{"compound": "ZrTiIr2Co2Zn2", "space_group": "P-4m2", "method": "DFT-r2SCAN", "N(E) within ~0.4 eV of EF [states/eV per atom]": 0.319}
{"compound": "Mo3P", "space_group": "I-42m", "method": "DFT-PBEsol", "N(E) within ~0.4 eV of EF [states/eV per atom]": 0.690}
{"compound": "Ga3Pd4Ca2Sb", "space_group": "P-4m2", "system": "neutral Ca vacancy, 30 atoms per supercell", "method": "DFT-HSE06", "N(E) within ~0.4 eV of EF [states/eV per atom]": 0.353}
{"compound": "ordered Sc2Se0.5Te2.5", "space_group": "C2/m", "system": "P atom occupying a Se lattice site, 1/4 substitution", "method": "DFT (LDA)", "N(E) within ~0.4 eV of EF [states/eV per atom]": 0.281}